DFT results

Compound & Symmetry & System & Functional & Remark & Result \\
\hline
Mo2SbO6 & P42/mnm & - & r²SCAN+U & - & cell volume per atom 11.8 Å³ per atom \\
InTi₃N₅ & Pm & - & r2SCAN & - & total magnetic moment per atom 0.00 Bohr magnetons per atom \\
TiIn₂Sn & I4/mmm & - & r2SCAN & the magnetic order is undecided & total magnetic moment per atom 0.00 Bohr magnetons per atom \\
Pt₃AlO₂(101̄1) slab & P3̄m1 & - & r2SCAN & - & surface energy 1.67 J/m^2 \\
V₂MoO₇ & P2₁/c & - & r²SCAN+U+rVV10 & - & cell volume per atom 10.5 Å³ per atom \\
CeMoO₃ & Pnma & - & a test of r²SCAN+U's magnetic order (no splitting calculated) & not an altermagnet, but too close in energy to one to be ranked & mean AM spin splitting at the HSE06 level 0.000 eV \\
AgTiVO₅ & P2₁/c & - & r2SCAN & - & ρ_calc 4.53 g/cm³; E_hull (compound itself excluded from the hull) 18 meV per atom; E_coh 5.69 eV/atom \\
La₂MgTe₄ & I2₁2₁2₁ & ISPIN = 1 & r²SCAN+rVV10 & - & calculated band-gap energy 1.19 eV \\
HfIrSi & Pnma & - & the RPA on formation and cohesion (on r²SCAN's orbitals) & - & energy of formation from the elements within the RPA -1.05 eV/atom; atomisation energy per atom within the random phase approximation (RPA) 7.07 eV/atom \\
Li3In3Sn5 & P-43m & - & r²SCAN+rVV10 & - & ρ_calc 5.37 g/cm³; E_hull (compound itself excluded from the hull) 10 meV per atom; E_coh 2.95 eV/atom; electronic density of states at the Fermi level N(EF) 0.04 per eV per atom \\
LiCuVF₇ & C2/c & - & r²SCAN+U & not an altermagnet, but too close in energy to one to be ranked & spin polarisation of the current along its most favourable direction 0.00 %; maximal altermagnetic spin-splitting energy 0.00 eV; average altermagnetic (AM) splitting of opposite-spin bands 0.000 eV \\
AuSbO & P1̄ & - & r²SCAN+rVV10 & - & E_f -0.74 eV/atom \\
YSc(BO3)2 & R-3 & - & diffusion Monte Carlo on cohesion (with LDA's fixed nodes) & - & cohesive energy E_coh from diffusion quantum Monte Carlo 7.05 eV/atom \\
CaRuSiO₅ & C2/c & - & HSE06 & - & calculated direct band gap 1.88 eV \\
AlPO₄ (aluminum phosphate) & C2/m & - & DD-r²SCANH & - & minimum direct energy gap less the fundamental gap with the dielectric-dependent hybrid DD-r²SCANH 0.00 eV \\
DyNiPtO₄ & P1̄ & - & r²SCAN+U & - & cell volume per atom 11.3 Å³ per atom \\
Hf3Si5 & Fdd2 & - & r2SCAN & - & total magnetic moment per atom 0.00 Bohr magnetons per atom \\
CaCoNi₂ & R3̄m & - & r2SCAN & - & highest magnetic moment on any atom 1.99 Bohr magnetons; magnetisation μ0M 0.52 T; Fermi-level spin polarization magnitude 67 %; energy of the lowest non-ferromagnetic order relative to the ferromagnetic state 23 meV per magnetic atom \\
CaNb2S6 & P21/c & - & r2SCAN & - & ρ_calc 3.78 g/cm³; E_hull (compound itself excluded from the hull) 63 meV per atom; E_coh 4.94 eV/atom; electronic density of states at the Fermi level N(EF) 0.29 per eV per atom \\
Mg₂VO₃ & Pmma & - & r²SCAN+U & - & bulk modulus B0 172 GPa \\
BaFeTe₃ & P2₁/c & - & r2SCAN & - & highest magnetic moment on any atom 2.56 Bohr magnetons; magnetisation μ0M 0.00 T; Fermi-level spin polarization magnitude 0.00 %; energy of the lowest non-ferromagnetic order relative to the ferromagnetic state -42 meV per magnetic atom \\
CdSe (cadmium selenide) & Fm3̄m & - & r²SCAN+rVV10 & - & total magnetic moment per atom 0.00 Bohr magnetons per atom \\
Cs4SnTe4 & I-42m & - & HSE06 & - & calculated band-gap energy 2.41 eV \\
In₂C & I4̄m2 & - & r2SCAN & - & calculated band-gap energy 0.00 eV \\